Calculated properties

We ran GGA-PBEsol on La2Rh3Ge(10-10) (space group P63/mmc) (9.7 Å thin film) and found that its WF is 3.0 eV. We ran r²SCAN on the neutral tin vacancy in Cu2PdSn (space group Pmn21) (calculated in a cell of 32 atoms) and found that its avg. 1NN radial relaxation around the defect (+ outward, − inward) is -0.065 Å and its displacement d_max of the most displaced host atom is 0.151 Å. When bismuth substituting for antimony in NiSnSb (space group R-3m) (site fraction 1/8) is calculated with HISS, the density of states within about 0.4 eV of the Fermi energy is 0.358 states/eV per atom. We ran r²SCAN on antimony substituting for silicon in CsCl-type RuSi (site fraction 1/16) (remark: doubtful: the average over energy may be far from the value at the Fermi level itself, and can even change the other way) and found that its density of states within about 0.4 eV of the Fermi energy is 0.224 states/eV per atom. We ran r²SCAN on Mg5PbNb2Ir8 (space group Cmmm) (middle impurity pair) (remark: doubtful) and found that its binding energy Eb of the defect pair (negative for attraction) is 0.611 eV. When arsenic substituting for cobalt in Co2HfSi2 (space group I4/mmm) (site fraction 1/10) is calculated with BEEF-vdW, the substitution energy is 3.3 eV. When the neutral gallium self-interstitial in InGa4PSb4 (space group R3m) (calculated in a cell of 30 atoms) is calculated with GGA-PBEsol (remark: doubtful: it relaxed to a cell whose proportions differ from the given one's by over 8%), the density of states within about 0.4 eV of the Fermi energy is 0.179 states/eV per atom. When nitrogen substituting for oxygen in rutile-type RuO2 (site fraction 1/16) is calculated with GGA-PBEsol, the density of states within about 0.4 eV of the Fermi energy is 0.667 states/eV per atom. When Cs2NiH4 (space group I4/mmm) is calculated with GGA-PBEsol, the mh* (harmonic average over directions) is 7.327 m₀, the VRH shear modulus G is 5.42 GPa, the VRH-averaged elastic modulus E is 14.33 GPa, the elastic stiffness constant C11 is 16.98 GPa and the elastic stiffness constant C12 is 10.72 GPa. When Na4InRh3Se8 (space group R-3m) is calculated with rev-vdW-DF2, the effective mass of electrons is 0.30 m₀. When Ba2SrAu3In9 (space group Fmm2) is calculated with HSE (remark: doubtful: it includes the strain energy of another functional's geometry), the heat of formation is -0.5 eV/atom. When NbCoP (space group P31m) is calculated with AM05, the density of states within about 0.4 eV of the Fermi energy is 0.783 states/eV per atom.